{"formula": "MnIr2Al4", "sg": "R-3m, No. 166", "case": "(0001)-oriented surface, 13.4 Å slab", "xc": "r²SCAN", "magnetic moment [μ_B/atom]": 0.46}
{"formula": "YClBr2", "sg": "C2/m, No. 12", "case": "2D sheet, 2-layer-thick film", "xc": "PET-OMat-S+D3(BJ) (machine-learned potential)", "energy of cleavage [J/m^2]": 0.16}